According to DFT-r2SCAN, ordered Hf0.5Ti2.5Zn2 [P4/mmm] has an elastic tensor component C11 of 173 GPa, an elastic tensor component C12 of 86.2 GPa, an elastic tensor component C13 of 107 GPa, an elastic tensor component C33 of 146 GPa, an elastic tensor component C44 of 109 GPa and an elastic tensor component C66 of 82.5 GPa.
According to DFT-r2SCAN, InZrY2O [P4/mmm] has an elastic tensor component C11 of 150 GPa, an elastic tensor component C12 of 38.2 GPa, an elastic tensor component C13 of 72.2 GPa, an elastic tensor component C33 of 214 GPa, an elastic tensor component C44 of 48.6 GPa and an elastic tensor component C66 of 37.6 GPa.
According to r2SCAN+rVV10, vanadium oxytrifluoride [Cm] has an elastic tensor component C46 of 1.9 GPa.
At the DFT-r2SCAN level, ordered W0.2Mo0.8Rh [P4/mmm] shows an elastic tensor component C11 of 594 GPa, an elastic tensor component C12 of 94.5 GPa, an elastic tensor component C13 of 197 GPa, an elastic tensor component C33 of 494 GPa, an elastic tensor component C44 of 194 GPa and an elastic tensor component C66 of 76.0 GPa.